DFT results

We ran r2SCAN+D3(BJ) on trigonal Cd2Al2Se3Te2 (P-3m1) (-1.5% biaxial strain in the (0001) plane) and found that its E(ε) − E(0) is 4.289 meV/atom and its direction-averaged in-plane stress σip (positive for tension) is -1.619 GPa.
We ran PET-OMAD-S (machine-learned potential) on trigonal InAl3As2P2 (P3m1) (-0.5% uniaxial strain along [11-20]) and found that its E(ε) − E(0) is 0.183 meV/atom and its tension-positive uniaxial stress is -0.494 GPa.